Computed values

Crystal & System & Functional & Remark & Result \\
\hline
isolated neutral Cl–Ar atom pair & lowest state found, E(AB) − E(A) − E(B) & scalar-relativistic r2SCAN & not checked against measurements & interatomic potential at 0.45 Å 984.0 eV; interatomic potential at 0.5 Å 742.0 eV; interatomic potential at 0.6 Å 455.1 eV; interatomic potential at 0.7 Å 300.4 eV; interatomic potential at 0.8 Å 203.3 eV; interatomic potential at 0.9 Å 133.4 eV \\
isolated neutral Sr–Tl atom pair & lowest state found, E(AB) − E(A) − E(B) & scalar-relativistic Hartree-Fock & not checked against measurements & interatomic potential at 0.35 Å 10455.3 eV; interatomic potential at 0.4 Å 7216.4 eV; interatomic potential at 0.45 Å 5069.2 eV; interatomic potential at 0.5 Å 3611.9 eV; interatomic potential at 0.6 Å 1975.8 eV; interatomic potential at 0.7 Å 1165.5 eV \\
an isolated pair of neutral Be and Bi atoms & lowest electronic state found, relative to the separate atoms & scalar-relativistic LDA & not checked against measurements & interatomic potential at 0.15 Å 9527.2 eV; interatomic potential at 0.2 Å 5322.6 eV; interatomic potential at 0.25 Å 3317.7 eV; interatomic potential at 0.3 Å 2200.3 eV; interatomic potential at 0.35 Å 1508.6 eV; interatomic potential at 0.4 Å 1065.7 eV \\
isolated neutral Ti–Ge atom pair & lowest state found, E(AB) − E(A) − E(B) & scalar-relativistic r2SCAN & not checked against measurements; r2SCAN's free Ti atom has a configuration that isn't the lowest in CCSD(T) & interatomic potential at 1.5 Å 10.03 eV; interatomic potential at 1.6 Å 5.668 eV; interatomic potential at 1.8 Å 0.890 eV; interatomic potential at 2 Å -0.975 eV; interatomic potential at 2.2 Å -1.871 eV \\
an isolated pair of neutral Ag and Au atoms & lowest electronic state found, relative to the separate atoms & scalar-relativistic Hartree-Fock & not checked against measurements & interatomic potential at 1.5 Å 37.35 eV; interatomic potential at 1.6 Å 24.37 eV; interatomic potential at 1.8 Å 9.657 eV; interatomic potential at 2 Å 3.220 eV; interatomic potential at 2.2 Å 0.521 eV; interatomic potential at 2.4 Å -0.501 eV \\
isolated neutral Ar–Cs atom pair & lowest state found, E(AB) − E(A) − E(B) & scalar-relativistic r2SCAN & not checked against measurements & interatomic potential at 3.25 Å 0.125 eV; interatomic potential at 3.5 Å 0.058 eV; interatomic potential at 3.75 Å 0.031 eV \\
an isolated pair of neutral Mg and Tc atoms & lowest electronic state found, relative to the separate atoms & scalar-relativistic PBE0 & not checked against measurements & interatomic potential at 0.5 Å 1015.3 eV; interatomic potential at 0.6 Å 564.2 eV; interatomic potential at 0.7 Å 340.2 eV; interatomic potential at 0.8 Å 217.5 eV; interatomic potential at 0.9 Å 143.1 eV; interatomic potential at 1 Å 94.23 eV \\
isolated neutral Xe–Cs atom pair & lowest state found, E(AB) − E(A) − E(B) & scalar-relativistic r2SCAN & not checked against measurements & interatomic potential at 0.8 Å 826.2 eV; interatomic potential at 0.9 Å 539.5 eV; interatomic potential at 1 Å 360.5 eV; interatomic potential at 1.1 Å 250.0 eV; interatomic potential at 1.2 Å 178.4 eV; interatomic potential at 1.3 Å 129.9 eV \\
isolated neutral Ru–Rh atom pair & lowest state found, E(AB) − E(A) − E(B) & scalar-relativistic CCSD(T) & not checked against measurements; less sure, as one determinant describes the pair poorly & interatomic potential at 1.8 Å -0.234 eV; interatomic potential at 2 Å -2.394 eV \\
isolated neutral Y–Rh atom pair & lowest state found, E(AB) − E(A) − E(B) & scalar-relativistic LDA & not checked against measurements & interatomic potential at 0.7 Å 853.9 eV; interatomic potential at 0.8 Å 512.5 eV; interatomic potential at 0.9 Å 302.9 eV; interatomic potential at 1 Å 179.1 eV; interatomic potential at 1.1 Å 106.1 eV; interatomic potential at 1.2 Å 62.14 eV \\
isolated neutral Mg–Pd atom pair & lowest state found, E(AB) − E(A) − E(B) & scalar-relativistic LDA & not checked against measurements & interatomic potential at 1.8 Å -0.161 eV; interatomic potential at 2 Å -1.659 eV; interatomic potential at 2.2 Å -2.117 eV \\
isolated neutral Tc–Cs atom pair & lowest state found, E(AB) − E(A) − E(B) & scalar-relativistic MP2 & not checked against measurements & interatomic potential at 2.4 Å 0.321 eV; interatomic potential at 2.6 Å 0.145 eV \\
an isolated pair of neutral Sc and Cu atoms & lowest electronic state found, relative to the separate atoms & scalar-relativistic r2SCAN & not checked against measurements & interatomic potential at 0.5 Å 1098.9 eV; interatomic potential at 0.6 Å 566.4 eV; interatomic potential at 0.7 Å 313.7 eV; interatomic potential at 0.8 Å 185.6 eV; interatomic potential at 0.9 Å 114.4 eV; interatomic potential at 1 Å 71.22 eV \\
isolated neutral Ag–Ta atom pair & lowest state found, E(AB) − E(A) − E(B) & scalar-relativistic Hartree-Fock & not checked against measurements; lacks spin-orbit coupling, which matters here & interatomic potential at 1.8 Å 8.960 eV; interatomic potential at 2 Å 4.151 eV; interatomic potential at 2.2 Å 1.671 eV; interatomic potential at 2.4 Å 0.425 eV \\
isolated neutral Xe–Tl atom pair & lowest state found, E(AB) − E(A) − E(B) & scalar-relativistic MP2 & not checked against measurements; lacks spin-orbit coupling, which matters here & interatomic potential at 3.25 Å 0.035 eV; interatomic potential at 3.5 Å -0.044 eV \\
isolated neutral Ca–Zn atom pair & lowest state found, E(AB) − E(A) − E(B) & scalar-relativistic PBE0 & not checked against measurements & interatomic potential at 0.2 Å 11103.5 eV; interatomic potential at 0.25 Å 6778.3 eV; interatomic potential at 0.3 Å 4361.8 eV; interatomic potential at 0.35 Å 2958.3 eV; interatomic potential at 0.4 Å 2103.0 eV; interatomic potential at 0.45 Å 1542.0 eV \\